Formula & Case & Functional & Remark & log10(equilibrium coverage) of the molecularly adsorbed species at 250 °C, as a fraction of sites and with reactions neglected \\
\hline
methylated amorphous SiO2 (a model of SiOCH), with 2.8 Si-CH3 and 1.4 OH per nm² & (benzene)(1,3-cyclohexadiene)ruthenium adsorbed on a full inhibitor layer of bis(dimethylamino)dimethylsilane (bound by SiMe2(NMe2)2 + H* → SiC4H12N* + C2H7N; 0.7 per nm²), 1.45 nm² cell, gas at 10 Pa & transition-state theory on rev-vdW-DF2//r2SCAN+rVV10 & not checked against measurements; one patch of a glass that a learned potential made; the slab may have a lower form; with estimated vibrations & -9.0 \\